Task: estimate the HSE06 result for a missing oxygen atom near the interface of o-HfO₂(100) on a-SiO₂ (3.0 Å into the orthorhombic HfO2 from interface 1, at a site bonded to 4 Hf) (remark: one site in one model; this method missed its lab check).
Answer: trap level E_t(+2/+1) referenced to E_V of orthorhombic HfO₂ 4.06 eV, thermodynamic (+2/+1) charge-state transition level below the CB minimum of orthorhombic-phase HfO₂ 1.97 eV, (+2/+1) charge transition level above the a-SiO₂ VBM 4.63 eV, conduction band minimum of amorphous SiO₂ minus the (+2/+1) charge transition level 2.84 eV, trap level E_t(+1/0) referenced to E_V of orthorhombic HfO₂ 4.15 eV and thermodynamic (+1/0) charge-state transition level below the CB minimum of orthorhombic-phase HfO₂ 1.88 eV

Task: estimate the HSE06 ΔSCF on r2SCAN+rVV10 geometries result for a C atom (bonded to 3 F and C) of intact adsorbed CF3COOH on clean Ge(100)-p(2×2) with buckled dimers (coverage 0.78 per nm²) (remark: less sure, as electrons probably drifted into a level that the hole pulls down).
Answer: E_B(C 1s) (adsorbate-free surface E_vac = 0, calibrated to one experimental line) 296.40 eV